Simulation summary

YZr5N6 (C2/m)
functional: DFT-r2SCAN
bulk elastic modulus: 246 GPa

intermetallic Y6Cu5Al (Cmmm)
functional: DFT-r2SCAN
bulk elastic modulus: 72 GPa

Sr4GeP (P4/mmm)
functional: DFT-r2SCAN
bulk elastic modulus: 34 GPa

HoPtGa (Pnma)
functional: DFT-r2SCAN
bulk elastic modulus: 127 GPa

scandium indium phosphide Sc3InP (Pm-3m)
functional: DFT-r2SCAN
bulk elastic modulus: 76 GPa

Ca3Pd4Sb4 (Immm)
functional: DFT-r2SCAN
bulk elastic modulus: 84 GPa

intermetallic RhPdZn6 (P4/mmm)
functional: DFT-r2SCAN
bulk elastic modulus: 140 GPa

La4PTe3 (Cmmm)
functional: r²SCAN+rVV10
bulk elastic modulus: 63 GPa